## unmodified MgO (100) surface, ordered monolayer of the carboxylic acid C9H18O2 (R-COOH → RCOO* + H*, R = octyl, H* on a surface anion), coverage 4.55 molecules nm⁻², 2 per surface cell
rev-vdW-DF2 results
gauche defect count of the molecular tails: 0 per cell
mean count of surface attachment bonds: 2 per molecule
avg. bond length, adsorbate O to substrate Mg: 2.04 Å

## clean rutile TiO₂ (110) surface, ordered monolayer of the phosphonic acid C11H25O4P (R-PO(OH)2 → RPO3H* + H*, R = 11-hydroxyundecyl, H* on a surface anion), coverage 2.61 molecules nm⁻², 1 per surface cell
rev-vdW-DF2 results
remark: sensitive to the slab's thickness
gauche defect count of the molecular tails: 0 per cell
mean count of surface attachment bonds: 2 per molecule
avg. bond length, adsorbate O to substrate Ti: 2.04 Å

## β-Ga₂O₃, clean (010) surface, ordered monolayer of the thiol C8H18S (R-SH → RS* + H*, R = octyl, H* on a surface anion), coverage 2.91 molecules nm⁻², 2 per surface cell
rev-vdW-DF2 results
gauche defect count of the molecular tails: 0 per cell
mean count of surface attachment bonds: 1.5 per molecule
avg. bond length, adsorbate S to substrate Ga: 2.33 Å

## bare CoSi2(111), ending in a Si-Co-Si trilayer, ordered monolayer of the amine C12H27N (R-NH2 → RNH2*, R = dodecyl), coverage 3.28 molecules nm⁻², 2 per surface cell
rev-vdW-DF2 results
gauche defect count of the molecular tails: 0 per cell
mean count of surface attachment bonds: 1 per molecule
avg. bond length, adsorbate N to substrate Si: 2.05 Å

## hydroxylated rutile SnO2(110), with 4.7 terminal OH and 4.7 bridging OH per nm², ordered monolayer of the aminosilane C22H49NSi (O-H* + R-SiMe2(NMe2) → O-SiMe2R* + HNMe2, R = octadecyl), coverage 2.33 molecules nm⁻², 1 per surface cell
rev-vdW-DF2 results
remark: sensitive to the slab's thickness
gauche defect count of the molecular tails: 0 per cell
mean count of surface attachment bonds: 1 per molecule
molecule–substrate bond length d(Si–O): 1.70 Å

## bare tetragonal SrTiO3(001), SrO-ended, ordered monolayer of the amine C18H39N (R-NH2 → RNH2*, R = octadecyl), coverage 3.3 molecules nm⁻², 1 per surface cell
rev-vdW-DF2 results
gauche defect count of the molecular tails: 0 per cell
mean count of surface attachment bonds: 2 per molecule
avg. bond length, adsorbate N to substrate Sr: 2.99 Å

## (111) face of bare platinum, ordered monolayer of the alcohol C10H5F17O (R-OH → RO* + ½ H2, R = 1H,1H,2H,2H-perfluorodecyl), coverage 2.5 molecules nm⁻², 1 per surface cell
rev-vdW-DF2 results
gauche defect count of the molecular tails: 0 per cell
mean count of surface attachment bonds: 1 per molecule
molecule–substrate bond length d(O–Pt): 2.00 Å